Calculated properties

Compound  Space group  System  Functional  Remark  Result
polar orthorhombic (Pca21) ZrO2 with Nd on 6.25% of the cation sites and compensating vacancies on 1.56% of the O sites  -  clamped to the polar phase's (001) plane at -2% biaxial strain, in its own lowest orientation, one quasi-random Zr30Nd2O63 cell  DFT (LDA)  not checked against measurements  energy relative to the polar Pca21 film -23.9 meV per formula unit
the gas-phase protolysis TaH2(NH2)Cp2 + NH3 → TaH(NH2)2Cp2 + H2  -  -  PBE0-D3(BJ)//ωB97X-D3(BJ)  the same calculation in ωB97M-V missed its lab check on activation energies  activation enthalpy at 298 K (from separated reactants, singlet path) 116.1 kJ/mol
MgO(111) pre-hydroxylated to 13.1 bridging OH/nm², with 6.6 OH/nm² subsequently displaced by Br  -  0.92 nm² cell  r2SCAN+rVV10  a rebuilt layer, which a real surface needn't reach; from a provisional projection  mean ICOHP of the intact back bonds to O before the modification (surface Mg bonded to 1 Br of the added atoms) -1.41 eV; mean ICOHP of the intact back bonds to O after the modification (surface Mg bonded to 1 Br of the added atoms) -1.42 eV
cubic AlAs (aluminium arsenide)  F-43m  substitutional Be on the Al site at the As-core undissociated 60° dislocation, Burgers vector 1/2⟨110⟩, line along ⟨110⟩, glide plane (111), core structure: glide set, with a 5/7 ring and a single period, one defect per 16.1 Å of line  HSE06 on r2SCAN geometries  not checked against measurements  most stable charge state (at the core, Fermi level at mid-gap) 1 e; most stable charge state (in the bulk, Fermi level at mid-gap) -1 e